Rb₂PdF₃Br(110) in Amm2, 5.4 Å film / hybrid DFT (HSE06) (remark: doubtful: the cells may differ in a second way, such as a distortion that only some of them made, so their differences needn't come from the stated change) / ionization potential 6.04 eV
Hf₅Zr₂N₂ in C2/m / PET-OMat-S (machine-learned potential) / shear modulus (Hill average) 62.22 GPa / Young's modulus (Hill average) 161.0 GPa / Poisson's ratio (Hill average) 0.293 / longitudinal speed of sound in a polycrystal 4.371 km/s / transverse speed of sound in a polycrystal 2.363 km/s / elastic Debye temperature 298.2 K
MgLa₂Rh₄Si₃ in P-4m2, Laᵢ (q = 0) center, 30-atom cell, from the pure elements / DFT-PBEsol / formation energy 3.43 eV
Co₄Ni(010) in Immm, 3.5 Å film / DFT-PBEsol / computed band gap 0.00 eV
Y₂ScN₃ in P-3m1 / PET-MAD-S 1.6 (machine-learned potential) / lowest optical phonon at the zone centre (negative if imaginary) 125.3 cm⁻¹
La₂PtZn₃Ga₄ in P-4m2, Znᵢ (q = 0) center, 30-atom cell / DFT (r2SCAN) / density of states within about 0.4 eV of the Fermi level 0.344 states/eV per atom
Ca₄YSe₅(001) in I4/mmm, 14.6 Å film / DFT (r2SCAN) / work function 2.42 eV
RhCu₈(110) in I4/mmm, 5.4 Å film / DFT (r2SCAN) / work function 4.55 eV